DFT results

crystal & system & method & remark & interatomic distance from the attacked Ge center to the leaving-group O [Å] & Ge–Cl_mol distance at the attacked Ge [Å] & distance between the Cl of the molecule and the transferred H [Å] & O(leaving)–H(transferred) distance [Å] \\
\hline
a-GeO2 & reaction Ge-O + HCl → Ge-Cl + H-O of one molecule with one Ge-O bond, reaction product at one 1.75 Å bond chosen for a low-energy saddle point, where the attacked Ge had 4 O neighbours and the leaving O had 2 Ge, its other bond lying at 119° to this one & r²SCAN+rVV10 & a learned potential made the glass & 2.84 & 2.13 & 3.40 & 0.98 \\